First-principles data

1. Rh4Ga3Si (I4/mmm): DFT-r2SCAN Rh 4d projected DOS at the Fermi level (states/eV per Rh atom) 0.34, Ga 4s projected DOS at the Fermi level (states/eV per Ga atom) 0.083, Ga 4p projected DOS at the Fermi level (states/eV per Ga atom) 0.14, Si 3p projected DOS at the Fermi level (states/eV per Si atom) 0.15
2. orthorhombic Mg$_4$NiBi (Immm, no. 71): DFT-r2SCAN Ni 3d projected DOS at the Fermi level (states/eV per Ni atom) 0.41, Bi 6s projected DOS at the Fermi level (states/eV per Bi atom) 0.037, Bi 6p projected DOS at the Fermi level (states/eV per Bi atom) 0.23
3. orthorhombic Sc$_6$NiAg$_2$ (Amm2, no. 38): DFT-r2SCAN Sc 3d projected DOS at the Fermi level (states/eV per Sc atom) 1.13, Ni 3d projected DOS at the Fermi level (states/eV per Ni atom) 0.26, Ag 4d projected DOS at the Fermi level (states/eV per Ag atom) 0.055
4. ScCu (Cmcm): DFT-r2SCAN Sc 3d projected DOS at the Fermi level (states/eV per Sc atom) 1.06, Cu 3d projected DOS at the Fermi level (states/eV per Cu atom) 0.064
5. monoclinic Y$_4$Pt$_2$Ga$_5$ (P2/m, no. 10): DFT-r2SCAN Y 4d projected DOS at the Fermi level (states/eV per Y atom) 0.65, Pt 5d projected DOS at the Fermi level (states/eV per Pt atom) 0.16, Ga 4s projected DOS at the Fermi level (states/eV per Ga atom) 0.036, Ga 4p projected DOS at the Fermi level (states/eV per Ga atom) 0.43
6. rhombohedral Ca$_3$ZrTa$_3$N$_8$ (R$\bar{3}$m, no. 166): DFT-r2SCAN Ca 3d projected DOS at the Fermi level (states/eV per Ca atom) 0.16, Zr 4d projected DOS at the Fermi level (states/eV per Zr atom) 0.093, Ta 5d projected DOS at the Fermi level (states/eV per Ta atom) 0.36, N 2p projected DOS at the Fermi level (states/eV per N atom) 0.057
7. monoclinic Sc$_4$CPSe$_2$ (P2/m, no. 10): DFT-r2SCAN Sc 3d projected DOS at the Fermi level (states/eV per Sc atom) 0.45, C 2p projected DOS at the Fermi level (states/eV per C atom) 0.052, P 3p projected DOS at the Fermi level (states/eV per P atom) 0.049, Se 4p projected DOS at the Fermi level (states/eV per Se atom) 0.055
8. monoclinic Sr$_2$RhAu (P2$_1$/m, no. 11): DFT-r2SCAN Sr 4d projected DOS at the Fermi level (states/eV per Sr atom) 0.18, Rh 4d projected DOS at the Fermi level (states/eV per Rh atom) 0.40, Au 5d projected DOS at the Fermi level (states/eV per Au atom) 0.046
9. orthorhombic Zr$_4$IrC$_2$ (Cmcm, no. 63): DFT-r2SCAN Zr 4d projected DOS at the Fermi level (states/eV per Zr atom) 0.42, Ir 5d projected DOS at the Fermi level (states/eV per Ir atom) 0.22, C 2p projected DOS at the Fermi level (states/eV per C atom) 0.081
10. orthorhombic Pd$_5$Al$_3$ (Pbam, no. 55): DFT-r2SCAN Pd 4d projected DOS at the Fermi level (states/eV per Pd atom) 0.27, Al 3p projected DOS at the Fermi level (states/eV per Al atom) 0.36
11. YIr4Si2 (P42/mnm): DFT-r2SCAN Y 4d projected DOS at the Fermi level (states/eV per Y atom) 0.18, Ir 5d projected DOS at the Fermi level (states/eV per Ir atom) 0.61, Si 3p projected DOS at the Fermi level (states/eV per Si atom) 0.13
12. NiAgZn6 (P4/mmm): DFT-r2SCAN Ni 3d projected DOS at the Fermi level (states/eV per Ni atom) 0.37, Ag 4d projected DOS at the Fermi level (states/eV per Ag atom) 0.029, Zn 3d projected DOS at the Fermi level (states/eV per Zn atom) 0.005
13. monoclinic Hf$_2$TiNi$_2$Pd$_2$As$_4$ (Pm, no. 6): DFT-r2SCAN Hf 5d projected DOS at the Fermi level (states/eV per Hf atom) 0.18, Ti 3d projected DOS at the Fermi level (states/eV per Ti atom) 0.37, Ni 3d projected DOS at the Fermi level (states/eV per Ni atom) 0.16, Pd 4d projected DOS at the Fermi level (states/eV per Pd atom) 0.072, As 4s projected DOS at the Fermi level (states/eV per As atom) 0.005, As 4p projected DOS at the Fermi level (states/eV per As atom) 0.069
14. tetragonal HfTi$_2$Ir$_3$ (P4/mmm, no. 123): DFT-r2SCAN Hf 5d projected DOS at the Fermi level (states/eV per Hf atom) 0.71, Ti 3d projected DOS at the Fermi level (states/eV per Ti atom) 1.07, Ir 5d projected DOS at the Fermi level (states/eV per Ir atom) 0.27
15. tetragonal ordered Hf$_{0.5}$Zr$_{1.5}$Cu (P4mm, no. 99): DFT-r2SCAN Hf 5d projected DOS at the Fermi level (states/eV per Hf atom) 0.41, Zr 4d projected DOS at the Fermi level (states/eV per Zr atom) 0.50, Cu 3d projected DOS at the Fermi level (states/eV per Cu atom) 0.071
16. orthorhombic Mg$_2$Pd$_5$Sb (Pbam, no. 55): DFT-r2SCAN Pd 4d projected DOS at the Fermi level (states/eV per Pd atom) 0.29, Sb 5s projected DOS at the Fermi level (states/eV per Sb atom) 0.12, Sb 5p projected DOS at the Fermi level (states/eV per Sb atom) 0.45